DFT results

In₃₁.₇Zn₄.₄Zr₄O₅₉.₉ glass
functional: r2SCAN with HSE06's shift
remark: a learned potential made the glass
RI at 633 nm: 2.121

Si₂₉.₉B₄.₁O₆₆ glass
functional: r2SCAN+rVV10
remark: a learned potential made the glass
mass density (ρ): 2.106 g/cm3
Young's modulus E: 58.6 GPa
average cation coordination number: 3.88
average nearest-neighbor bond length: 1.598 Å
formation energy per atom: -2.91 eV per atom